{"compound": "bare TiN(100)", "system": "surface Ti atom (bonded to 5 N, and to O of the adsorbate; 0.1 Å below the adsorbate-free surface's top heavy atom) beside intact adsorbed SiMe3(OMe), coverage 0.86 per nm²", "method": "r2SCAN+rVV10", "shortest bond length Ti-N [Å]": 2.06, "longest bond length Ti-N [Å]": 2.13, "bond length Ti-O (to the adsorbate) [Å]": 2.38}